Calculated properties

Task: estimate the transition-state theory on optB88-vdW//r2SCAN+rVV10 result for the reaction HfCp(NMe2)3 → Hf(C5H5)(NMe2)2* + NMe2* (HfCp(NMe2)3 = (cyclopentadienyl)tris(dimethylamido)hafnium) at a full inhibitor layer of isopropanol (bound by iPrOH → C3H7O* + ½ H2; 3.4 per nm²), less one molecule per cell, on clean (111) facet of Cu (1.48 nm² slab cell, gas phase at 10 Pa) (remark: not checked against measurements; a lower path may exist; the inhibitors move aside, over an unknown barrier; the product can fall back, so it assumes a further step that takes 1 s; with estimated vibrations).
Answer: log10 of net reaction events per site per second at 150 °C, disregarding competing reactions -28.2, log10 of net reaction events per site per second at 250 °C, disregarding competing reactions -26.1 and log10 of net reaction events per site per second at 350 °C, disregarding competing reactions -24.6

Q: What does transition-state theory on HSE06-D3(BJ)//r2SCAN+rVV10 give for the reaction N-H* + HfCl4 → N-HfCl3* + HCl at a full inhibitor layer of aniline (bound by aniline + NH2* → C6H6N* + NH3; 3.8 per nm²), less one molecule per cell, on aminated m-HfO2(001) with 3.8 bridging NH2/nm² and 3.8 bridging OH/nm² (1.06 nm² slab cell, gas phase at 10 Pa) (remark: not checked against measurements; the slab has a lower form; with estimated vibrations)?
A: The log10 of net reaction events per site per second at 150 °C, disregarding competing reactions is -3.5, the log10 of net reaction events per site per second at 250 °C, disregarding competing reactions is -0.3 and the log10 of net reaction events per site per second at 350 °C, disregarding competing reactions is 1.8.

Q: What does transition-state theory on rev-vdW-DF2//r2SCAN+rVV10 give for the reaction SiH(NMe2)3 → SiH(NMe2)2* + NMe2* (SiH(NMe2)3 = tris(dimethylamino)silane) at a full inhibitor layer of butanethiol (bound by BuSH → C4H9S* + ½ H2; 6.1 per nm²) on clean (110) facet of W (1.48 nm² slab cell, gas phase at 10 Pa) (remark: not checked against measurements; from a constrained structure, not a true saddle; the final products' energy is unknown; with estimated vibrations)?
A: The log10 of net reaction events per site per second at 150 °C, disregarding competing reactions is -115.1, the log10 of net reaction events per site per second at 250 °C, disregarding competing reactions is -93.9 and the log10 of net reaction events per site per second at 350 °C, disregarding competing reactions is -79.5.

Task: estimate the transition-state theory on HSE06-D3(BJ)//r2SCAN+rVV10 result for the reaction O-[C10H23Si]* + MoO2Cl2 → O-MoOCl2(O[C10H23Si])* at a full inhibitor layer of (dimethylamino)dimethyl(octyl)silane (bound by SiMe2(nOct)(NMe2) + H* → SiC10H23* + C2H7N; 2.7 per nm²), less one molecule per cell, on amorphous Al2O3 with 7.2 OH per nm² (1.11 nm² cell, gas at 10 Pa) (remark: not checked against measurements; one patch of a glass that a learned potential made; the product can fall back, so it assumes a further step that takes 1 s; the slab has a lower form; with estimated vibrations).
Answer: log10 of net reaction events per site per second at 250 °C, disregarding competing reactions -6.6, log10 of net reaction events per site per second at 400 °C, disregarding competing reactions -8.0 and log10 of net reaction events per site per second at 550 °C, disregarding competing reactions -9.4

Q: What does transition-state theory on optB88-vdW//r2SCAN+rVV10 give for the reaction Mo(MeCp)(CO)2(NO) → Mo(MeCp)(CO)2(NO)* (between the inhibitors; Mo(MeCp)(CO)2(NO) = dicarbonyl(methylcyclopentadienyl)(nitrosyl)molybdenum) at a full inhibitor layer of bis(dimethylamino)dimethylsilane (bound by SiMe2(NMe2)2 → SiC4H12N* + C2H6N*; 1.1 per nm²) on clean (100) surface of TiN (1.78 nm² slab cell, gas phase at 10 Pa) (remark: not checked against measurements; from a constrained structure, not a true saddle; its electronic state is in doubt; the top may be a constrained point on the way into the layer; the top may be too high; with estimated vibrations)?
A: The log10 of net reaction events per site per second at 150 °C, disregarding competing reactions is -0.3, the log10 of net reaction events per site per second at 250 °C, disregarding competing reactions is -0.4 and the log10 of net reaction events per site per second at 350 °C, disregarding competing reactions is -1.0.

Q: What does transition-state theory on ωB97M-V//r2SCAN+rVV10 give for the reaction Ru(tmm)(CO)3 → Ru(tmm)(CO)2* + CO (Ru(tmm)(CO)3 = tricarbonyl(trimethylenemethane)ruthenium) at a full inhibitor layer of bis(dimethylamino)dimethylsilane (bound by SiMe2(NMe2)2 + H* → SiC4H12N* + C2H7N; 0.7 per nm²) on amorphous SiO2 with a methylated surface, used as a model of SiOCH, having 2.8 Si-CH3 and 1.4 OH per square nanometer (1.45 nm² slab cell, gas phase at 10 Pa) (remark: not checked against measurements; a spectator ligand has slipped on or left its metal; from a constrained structure, not a true saddle; one patch of a glass that a learned potential made; the constraint may raise the top; the slab may have a lower form; the true top may be higher; with estimated vibrations)?
A: The log10 of net reaction events per site per second at 150 °C, disregarding competing reactions is -20.3, the log10 of net reaction events per site per second at 250 °C, disregarding competing reactions is -16.5 and the log10 of net reaction events per site per second at 350 °C, disregarding competing reactions is -13.9.

Task: estimate the transition-state theory on optB88-vdW//r2SCAN+rVV10 result for the reaction Ru(EtCp)2 → C14H17Ru* + H* (by C-H scission; Ru(EtCp)2 = bis(ethylcyclopentadienyl)ruthenium) at a full inhibitor layer of butanethiol (bound by BuSH → C4H9S* + ½ H2; 7.0 per nm²) on clean (111) facet of Rh (0.99 nm² slab cell, gas phase at 10 Pa) (remark: not checked against measurements; a surface atom is drawn up, over an unknown barrier; from a constrained structure, not a true saddle; its electronic state is in doubt; r2SCAN+rVV10's magnetism here may be an artefact; the final products' energy is unknown; with estimated vibrations).
Answer: log10 of net reaction events per site per second at 150 °C, disregarding competing reactions -52.5, log10 of net reaction events per site per second at 250 °C, disregarding competing reactions -42.7 and log10 of net reaction events per site per second at 350 °C, disregarding competing reactions -36.0

Task: estimate the transition-state theory on rev-vdW-DF2//r2SCAN+rVV10 result for the reaction [C5H14NSi]* + HfCl4 → Cl* + [C5H14NSi]HfCl3* at a full inhibitor layer of (dimethylamino)trimethylsilane (bound by SiMe3(NMe2) → SiC5H14N* + ½ H2; 2.2 per nm²) on clean (10-10) facet of Ru (0.92 nm² slab cell, gas phase at 10 Pa) (remark: not checked against measurements; a product has no bond to the surface, and might desorb; from a constrained structure, not a true saddle; its electronic state is in doubt; r2SCAN+rVV10's magnetism here may be an artefact; the product can fall back, so it assumes a further step that takes 1 s; with estimated vibrations).
Answer: log10 of net reaction events per site per second at 150 °C, disregarding competing reactions -10.1, log10 of net reaction events per site per second at 250 °C, disregarding competing reactions -10.7 and log10 of net reaction events per site per second at 350 °C, disregarding competing reactions -11.1